K2NiBr2Cl2 (Fmmm) was studied in r2SCAN+U+rVV10, where its principal EFG component Vzz at the Cl site equals 9.80 ×10²¹ V/m², its ηQ(Cl) equals 0.45, its magnitude of the Cl quadrupole coupling constant equals 19.4 MHz and its highest-frequency Cl NQR line equals 10.0 MHz.